NiAs-type magnesium selenide | DD-r2SCANH with spin-orbit coupling | DD-r²SCANH Eg(min. direct) − Eg(fundamental) 0.10 eV
NiMnO2 in #166 | r2SCAN+U | overpotential for the oxygen evolution reaction (OER) 0.83 V | ΔG_O* − ΔG_OH* 2.06 eV | ΔG_OH* 0.94 eV | absolute difference between 1.6 eV and the free energy change of the OH-to-O step 0.46 eV